(001) LaZrCu surface in Cmcm, slab thickness = 7.4 Å
functional: SOGGA
remark: doubtful: it includes the strain energy of another functional's geometry
surface energy σ: 1.36 J m-2

(010) Y₆Zn₅Al surface in Cmmm, slab thickness = 22.5 Å
functional: DFT-PBEsol
surface energy σ: 1.16 J m-2

(112̄0) MgSc₂MnO₆ surface in R3̄, slab thickness = 5.3 Å
functional: DFT-r2SCAN
surface energy σ: 1.38 J m-2

(112̄0) BaInGe surface in P3m1, slab thickness = 11.4 Å
functional: DFT (LDA)
remark: doubtful: it includes the strain energy of another functional's geometry
surface energy σ: 0.81 J m-2

(010) Ga₅P₄Sb surface in Cm, slab thickness = 7.9 Å
functional: SevenNet-0 (machine-learned potential)
surface energy σ: 0.59 J m-2

(100) U₂Co₂Sn surface in P4/mbm, slab thickness = 10.8 Å
functional: DFT (LDA)
remark: doubtful: it includes the strain energy of another functional's geometry
surface energy σ: 1.90 J m-2

(010) barium manganese fluoride surface in Cmc2₁, slab thickness = 7.5 Å
functional: HSEsol
remark: not the ground state; doubtful: it includes the strain energy of another functional's geometry
surface energy σ: 0.31 J m-2

(101̄0) WNi₂ surface in P6/mmm, slab thickness = 3.5 Å
functional: AM05
surface energy σ: 3.44 J m-2

(101̄0) hexagonal dichromium nitride surface, slab thickness = 4.1 Å
functional: DFT-PBEsol
surface energy σ: 2.97 J m-2

(100) Ta₂NbW₅ surface in I4/mmm, slab thickness = 6.8 Å
functional: DFT-HSE06
remark: doubtful: it includes the strain energy of another functional's geometry
surface energy σ: 3.49 J m-2

(110) HfTi₃Cu₂ surface in P4mm, slab thickness = 4.2 Å
functional: DFT-HSE06
remark: doubtful: it includes the strain energy of another functional's geometry
surface energy σ: 2.06 J m-2

La3Zn2 in I4/mmm, (101) surface, 11.0 Å film
functional: r2SCAN+SOC
remark: doubtful: it includes the strain energy of another functional's geometry
surface energy σ: 0.98 J m-2

Ti2CuAl in P21/m, (001) surface, 22.5 Å film
functional: DFT-r2SCAN
surface energy σ: 2.55 J m-2

(101̄0) Sc₃IrGa₂Al₃ surface in P6̄2m, slab thickness = 5.7 Å
functional: DFT-HSE06
remark: doubtful: it includes the strain energy of another functional's geometry
surface energy σ: 1.79 J m-2

(110) Sr₂Ru₃O₈ surface in C2/m, slab thickness = 10.8 Å
functional: DFT-r2SCAN
surface energy σ: 0.96 J m-2

(101̄1) Ni₂AuSn₂Sb₂ surface in R3̄m, slab thickness = 3.7 Å
functional: DFT-r2SCAN
surface energy σ: 0.53 J m-2

(110) MoMnAs surface in F4̄3m, slab thickness = 9.9 Å
functional: r2SCAN+rVV10
remark: doubtful: it includes the strain energy of another functional's geometry
surface energy σ: 2.21 J m-2

(111) Zr₂Ir₆B surface in Fm3̄m, slab thickness = 13.9 Å
functional: r2SCAN+SOC
remark: doubtful: it includes the strain energy of another functional's geometry
surface energy σ: 2.52 J m-2

(100) Fr₂TaOCl₅ surface in I4mm, slab thickness = 3.5 Å
functional: DFT-HSE06
surface energy σ: 0.10 J m-2

Tl4InI5 in Immm, (010) surface, 3.4 Å film
functional: DFT-r2SCAN
surface energy σ: 0.14 J m-2

(110) V₃Cr surface in P4/mmm, slab thickness = 6.2 Å
functional: DFT-r2SCAN
surface energy σ: 2.93 J m-2

(100) Hf₂TiGe₂ surface in P4/mbm, slab thickness = 10.3 Å
functional: SG4
remark: doubtful: it includes the strain energy of another functional's geometry
surface energy σ: 2.53 J m-2

(100) chromium monoboride surface in Cmcm, slab thickness = 4.3 Å
functional: HISS
remark: doubtful: it includes the strain energy of another functional's geometry
surface energy σ: 4.73 J m-2

(100) Cd₅Se₄Te surface in I4̄, slab thickness = 9.7 Å
functional: r2SCAN+D3(BJ)
surface energy σ: 0.75 J m-2

(110) Y₅Ag surface in P4/mmm, slab thickness = 10.0 Å
functional: DFT-r2SCAN
surface energy σ: 0.96 J m-2

(0001) Sc₄RhNi₂ surface in R3̄m, slab thickness = 21.6 Å
functional: DFT-HSE06
remark: doubtful: it includes the strain energy of another functional's geometry
surface energy σ: 1.02 J m-2

(112̄0) V₃Mo₂ surface in R3̄m, slab thickness = 4.2 Å
functional: DFT-HSE06
remark: doubtful: it includes the strain energy of another functional's geometry
surface energy σ: 3.00 J m-2

(112̄0) IrCo₂Ni surface in P6̄m2, slab thickness = 7.8 Å
functional: PET-OMat-S (machine-learned potential)
surface energy σ: 2.48 J m-2

YNbO4 in P2/c, (010) surface, 16.2 Å film
functional: MACE-MPA-0 (machine-learned potential)
surface energy σ: 1.09 J m-2

Hf2Nb2CN3 in P2/m, (110) surface, 8.0 Å film
functional: HISS
remark: doubtful: it includes the strain energy of another functional's geometry
surface energy σ: 2.16 J m-2

(100) CoCuAl surface in P2₁/m, slab thickness = 11.5 Å
functional: DFT-HSE06
remark: doubtful: it includes the strain energy of another functional's geometry
surface energy σ: 1.77 J m-2

(100) BaPdSiGe₂ surface in I4mm, slab thickness = 4.5 Å
functional: MACE-MPA-0 (machine-learned potential)
surface energy σ: 0.59 J m-2